* amorphous Si63Ta37 oxynitride with 12% N: HSE06 (remark: a learned potential made the glass) computed electronic gap counting tail states 3.931 eV
* amorphous 64.2SiO₂·25.8Al₂O₃·10.1TiO₂: HSE06 (remark: a learned potential made the glass) computed electronic gap counting tail states 4.560 eV
* amorphous Ta₀.₄₅Si₀.₄₁Mg₀.₁₄O₁.₁₉₉N₀.₅₉₁: HSE06 (remark: a learned potential made the glass) computed electronic gap counting tail states 3.338 eV
* amorphous Si₀.₄₉Sr₀.₂₆Sc₀.₂₅O₁.₁₃₅N₀.₃₂: HSE06 (remark: a learned potential made the glass) computed electronic gap counting tail states 4.339 eV
* amorphous Si55Ta45 oxynitride with 8% N: HSE06 (remark: a learned potential made the glass) computed electronic gap counting tail states 4.104 eV
* amorphous Si₀.₉₂Ti₀.₀₈O₁.₃₁N₀.₄₆: HSE06 (remark: a learned potential made the glass) computed electronic gap counting tail states 2.715 eV
* amorphous 48.9SrO·42.4SiO₂·8.7Al₂O₃: HSE06 (remark: a learned potential made the glass) computed electronic gap counting tail states 5.349 eV